First-principles data

Within r2SCAN+U, CaTiP₂O₆ [P2₁] (remark: the magnetic order is undecided) is found to have a maximum atomic magnetic moment μ_max of 0.70 μ_B, a magnetization of 0.04 T and an E(lowest non-FM order) − E(FM) of -3 meV per magnetic atom.
Within r2SCAN meta-GGA, HfMn₃Rh₃Pd [R-3m] is found to have a maximum atomic magnetic moment μ_max of 4.06 μ_B, a magnetization of 1.35 T, an absolute value of the spin polarization at EF of 19 % and an E(lowest non-FM order) − E(FM) of 43.6 meV per magnetic atom.
Fe₃Ni₃Sb₄ [P4/mmm] was studied in r2SCAN+rVV10 (remark: the magnetic order is undecided), where its maximum atomic magnetic moment μ_max equals 2.93 μ_B, its magnetization equals 0.55 T, its absolute value of the spin polarization at EF equals 6 % and its E(lowest non-FM order) − E(FM) equals 2 meV per magnetic atom.
Within r2SCAN meta-GGA, FeNi₂Al₃As₂ [Pc] is found to have a maximum atomic magnetic moment μ_max of 3.17 μ_B, a magnetization of 0.00 T, an absolute value of the spin polarization at EF of 0.00 % and an E(lowest non-FM order) − E(FM) of -200 meV per magnetic atom.
Within r2SCAN meta-GGA, LiY [P-3] (remark: the magnetic order is undecided) is found to have a maximum atomic magnetic moment μ_max of 0.42 μ_B, a magnetization of 0.13 T, an absolute value of the spin polarization at EF of 0.00 % and an E(lowest non-FM order) − E(FM) of 0.0 meV per magnetic atom.
IrMoO₅ [P-1] was studied in r2SCAN+rVV10 (remark: the magnetic order is undecided), where its maximum atomic magnetic moment μ_max equals 0.13 μ_B, its magnetization equals 0.00 T, its absolute value of the spin polarization at EF equals 9 % and its E(lowest non-FM order) − E(FM) equals 1 meV per magnetic atom.
PdAl2O4 [Imma] was studied in r2SCAN meta-GGA, where its maximum atomic magnetic moment μ_max equals 1.24 μ_B, its magnetization equals 0.00 T and its E(lowest non-FM order) − E(FM) equals -40 meV per magnetic atom.
NaCuMn₂Se₃ [Cmcm] was studied in r2SCAN meta-GGA, where its maximum atomic magnetic moment μ_max equals 4.24 μ_B, its magnetization equals 0.00 T and its E(lowest non-FM order) − E(FM) equals -90 meV per magnetic atom.